r2SCAN molecular dynamics predicts that the recoil ejection of SiF2(OH) from the surface of rearranged form of amorphous SiO2 with free OH, then modified (added HF: 5.5 per nm²) (kick along the outward normal to the group SiF2(OH) as a whole, which has 1 Si-O bond to the surface and whose Si lies 1.40 Å below the highest atom, 1.45 nm² cell at 0 K) (remark: not checked against measurements; a learned potential made the glass) has an outward kinetic energy left to the SiF2(OH) once it has escaped (estimated after a recoil of 14.24 eV) of 0.57 eV and an outward kinetic energy left to the SiF2(OH) once it has escaped (estimated after a recoil of 14.46 eV) of 0.88 eV.